Formula  Space group  Case  Method  Remark  Result
Sc4GaC2Sb  P-6m2  (11-20) surface, 5.0 Å film  HSE  -  theoretical band gap 0.00 eV
Br6SeTl2  I4/m  neutral v_Se, cell size N_atoms = 36  DFT-LDA  -  theoretical widest gap near the Fermi level 0.875 eV; theoretical gap between filled and empty levels 0.875 eV
D019 SnTi3  -  Pt_Sn, 16.7% Pt-doped  GGA-PBEsol  doubtful: the average over energy may be far from the value at the Fermi level itself, and can even change the other way  density of states within about 0.4 eV of the Fermi level 1.225 states/eV per atom
BiGaHfPt2Zr  I-4  -  HSE  -  hole mass (harmonic mean over directions) 0.380 m_e; energy of mixing from Zr2Pt2GaBi and Hf2Pt2GaBi in the I-42d structure -0.406 meV/atom
BaPtZn  P-6m2  -  MACE-MPA-0 (machine-learned potential)  -  shear modulus (Hill average) 19.61 GPa; Young's modulus (Hill average) 51.91 GPa; elastic constant C11 86.02 GPa; elastic constant C12 54.29 GPa; elastic constant C13 31.51 GPa; elastic constant C33 56.23 GPa
GaHf2Nb  -  thin film exposing the (110) face, around 7 angstroms thick, outermost gallium swapped out for indium  r²SCAN  -  work function 4.59 eV
Ni4O8Sr  R-3m  Hf_Ni (site 1 of 2), on 1 of 8 sublattice sites  GGA-PBEsol  -  substitution energy -7.33 eV
C2K2MgO6  R-3m  Al_C, on 1 of 8 sublattice sites  GGA-PBEsol  doubtful: the moment doesn't fit the electron count, so bands are partly filled on this k-mesh  net spin moment of the cell 0.556 μB; largest spin moment on one atom 0.077 μB
In2Ti9Zn  P4/mmm  neutral Zn_In, cell size N_atoms = 24  r²SCAN  -  mean outward shift of the defect site's first shell of neighbours -0.048 Å; largest shift of a host atom 0.079 Å
C10HfTa4Ti3V2  Pm  -  MACE-MPA-0 (machine-learned potential)  -  volume 10.6 Å³ per atom
Co4GaY4  C2/m  neutral v_Co (10-fold site), cell size N_atoms = 27  GGA-PBEsol  -  density of states within about 0.4 eV of the Fermi level 0.996 states/eV per atom
AuGaSe2  P4_2/m  neutral Au_Se, cell size N_atoms = 32  r²SCAN  -  net spin moment of the cell 1 μB; largest spin moment on one atom 0.102 μB
Br6HOs  C2/m  -  DFT-LDA  doubtful  energy of formation -0.73 eV per atom
Ga2RhSr6(10-10)  P-62m  15.3 Å thick layer  HSE  doubtful: it includes the strain energy of another functional's geometry  surface energy 0.50 J/m²
SSe2SiSn2Te  Cm  -  PET-OMat-S (machine-learned potential)  doubtful: the cell and its end members may not have kept one structure  energy of mixing from Sn2SiSe3S and Sn2SiTe3S in the Cm structure -9.554 meV/atom
Fe2Zr  I4_1/amd  Ti_Zr, doped at 1 in 8, biaxially strained by -1.5% in the (001) plane  DFT-LDA  doubtful: it includes the strain energy of another functional's geometry  substitution energy 0.00 eV
Au5Ag6Cu  Immm  (001) surface, 12.0 Å film  vdW-DF2  -  work function 4.99 eV
F6OSn4(010)  P2_12_12_1  10.7 Å thick layer  GGA-PBEsol  -  theoretical band gap 3.15 eV
RhSrZn  P4/nmm  -  AM05  -  density of states within about 0.2 eV of the Fermi level 0.455 states/eV per atom
LaLuNb2O8  P2  F_O (site 1 of 4), on 1 of 16 sublattice sites  DSH  -  net spin moment of the cell 1 μB; largest spin moment on one atom 0.501 μB
O4SiTi  P2_1/c  -  HSE  -  energy of formation -2.90 eV per atom
Pt4S2Se3Te3  Pm  I_Te (site 2 of 3), 8.33% I-doped  HISS  -  density of states within about 0.4 eV of the Fermi level 0.205 states/eV per atom
O5Sc2Sr2(010)  C2/m  4.1 Å thick layer  r²SCAN  -  ionization potential 4.45 eV
Al2As5Ga4P  Pm  neutral Cu_i, 24-atom simulation cell, with respect to the elemental phases  HSE  doubtful: it includes the strain energy of another functional's geometry  defect formation energy 2.25 eV
Al4GePt(101)  P4/mmm  13.8 Å thick layer  MS1  -  density of states within about 0.2 eV of the Fermi level 0.208 states/eV per atom
Ag6Ba2Sr  P-31m  neutral Sr_Ba, cell size N_atoms = 27  r²SCAN  -  mean outward shift of the defect site's first shell of neighbours -0.063 Å; largest shift of a host atom 0.101 Å
Li2Na2P2Sr(11-20)  R-3m  8.8 Å thick layer  r2SCAN+D3(BJ)-ATM  -  surface energy 0.85 J/m²
Ti3AlC2  P63/mmc  Pb substituting for Ti (6-fold site), 1 in 24  HSE03  -  density of states within about 0.4 eV of the Fermi level 0.238 states/eV per atom
CrIr5  P4/mmm  Ni_Ir (site 2 of 3), on 1 of 45 sublattice sites  r2SCAN+rVV10  -  density of states within about 0.4 eV of the Fermi level 0.891 states/eV per atom
RhSnTe  P2_1/c  -  r2SCAN+rVV10  doubtful: the gap is so narrow that the bands may be inverted  hole mass (harmonic mean over directions) 0.250 m_e
MgCN2  I-42d  (110) surface, 12.6 Å film  HISS  doubtful: the cells may differ in a second way, such as a distortion that only some of them made, so their differences needn't come from the stated change  theoretical smallest direct gap 6.007 eV
HgTe  F-43m  Co substituting for Hg, 1 in 16  MS-PBEl  doubtful: it includes the strain energy of another functional's geometry  substitution energy 0.49 eV